Computed values

HSE06+D3(BJ) predicts that interstitial H near the interface of amorphous HfO2 on monolayer WS2 (0.4 Å into the monolayer WS2 from interface 1, bonded to 1 O at charge +1, bonded to 1 Hf at charge -1) (remark: one site in one model; one charge is only metastable; this method missed its lab check) has a transition level above valence band of monolayer WS2 (+1/0) of 3.98 eV, a transition level below conduction band of monolayer WS2 (+1/0) of -1.91 eV, a transition level above valence band of amorphous HfO2 (+1/0) of 5.23 eV and a transition level below conduction band of amorphous HfO2 (+1/0) of 0.32 eV.